{"compound": "phenol adsorbed on bare anatase TiO2(101)", "system": "non-dissociative adsorption, θ = 0.86 nm⁻²", "method": "r2SCAN+rVV10", "shortest bond from adsorbate O to surface Ti [Å]": 2.39, "r_min(H···O), hydrogen bond O–H···O with adsorbate as H donor [Å]": 2.17, "largest change in C-O bond length on adsorption [Å]": 0.026, "largest change in O-H bond length on adsorption [Å]": 0.014}